{"formula": "BaYbSi4N7", "sg": "#186", "case": "at 600 K", "xc": "r2SCAN meta-GGA", "lattice contribution to the thermal conductivity [W/mK]": 5.7, "isotopically pure lattice thermal conductivity [W/mK]": 5.8, "lattice thermal conductivity at a grain size of 100 nm [W/mK]": 3.7, "lattice contribution to the thermal diffusivity [mm²/s]": 1.9, "CV [MJ/(m³ K)]": 3.03, "Cv-weighted anharmonic phonon linewidth as % of frequency": 1.5}
{"formula": "Zn3Mn9O16", "sg": "#115", "xc": "r2SCAN+U and HSE06", "single-crystal elastic constant C11 [GPa]": 297, "single-crystal elastic constant C12 [GPa]": 89.8, "single-crystal elastic constant C13 [GPa]": 112, "single-crystal elastic constant C33 [GPa]": 185, "single-crystal elastic constant C44 [GPa]": 62.9, "single-crystal elastic constant C66 [GPa]": 34.2}
{"formula": "hexagonal tungsten bronze iron(III) fluoride", "xc": "r2SCAN+U", "average self-force constant of Fe [N/m]": 329, "average self-force constant of F [N/m]": 129}
{"formula": "LaNiSi", "sg": "#109", "xc": "r2SCAN meta-GGA", "ρ (I ∥ a) at 300 K [μΩ·cm]": 100, "c-axis resistivity at 300 K [μΩ·cm]": 160}
{"formula": "LaAg2O4", "sg": "#15", "case": "at 600 K", "xc": "r2SCAN meta-GGA", "median mean free path of heat-carrying phonons [nm]": 29, "median vg of heat-carrying phonons [km/s]": 2.4, "median relaxation time τ of the heat carriers [ps]": 10}
{"formula": "BaB2S4", "sg": "#9", "case": "conduction electrons", "xc": "r2SCAN + spin-orbit coupling", "maximum PF/τ at 300 K [×10¹⁰ W/(m K² s)]": 7.8, "maximum PF/τ at 600 K [×10¹⁰ W/(m K² s)]": 15, "maximum PF/τ at 900 K [×10¹⁰ W/(m K² s)]": 20}
{"formula": "AgGaTeS", "sg": "#9", "xc": "r2SCAN+rVV10", "max. phonon frequency [cm⁻¹]": 363, "maximum ωLO(Γ) [cm⁻¹]": 363, "DOS-weighted average phonon frequency ωav [cm⁻¹]": 154, "θD (from mean phonon frequency) [K]": 295, "width of the widest forbidden frequency range between phonon bands [cm⁻¹]": 51, "zero-point energy correction [meV atom⁻¹]": 28.6}
{"formula": "Bi2P4O13", "sg": "#15", "xc": "HSE06 hybrid DFT", "optical dielectric constant": 3.00, "refractive index (RI)": 1.73, "Δn": 0.059, "normal-incidence reflectance below the band gap": 0.072, "optical polarizability [Å³ per formula unit]": 25.3}